First-principles data

optB88-vdW gives orthorhombic Ba₂Si₃Ge (Imm2, orthorhombic) (remark: doubtful: it includes the strain energy of another functional's geometry) a formation energy referenced to the I41/amd phases of BaGe₂ and BaSi₂ of 5.490 meV/atom. DFT-LDA predicts that monoclinic Ba₄Si₅Ge₃ (C2, monoclinic) (remark: doubtful: it includes the strain energy of another functional's geometry) has a formation energy referenced to the I41/amd phases of BaGe₂ and BaSi₂ of 7.196 meV/atom.